clean NiSi(010) (Pnma setting, b the shortest axis), surface Ni atom (bonded to 4 Si, and to C and Ga of the adsorbate; 0.4 Å above the adsorbate-free surface's top heavy atom) beside intact adsorbed GaEt3, coverage 0.89 per nm²; RPBE ΔSCF on r2SCAN+rVV10 geometries (remark: its lab check passed, but had no case like this; the thin slab distorts; the surface is metastable, as it has a lower form; partly dissociated, with a bond stretched by over 18%; at best metastable, as a reacted form is lower); core-level Ni 2p3/2 binding-energy shift (relative to the substrate's own line): -0.52 eV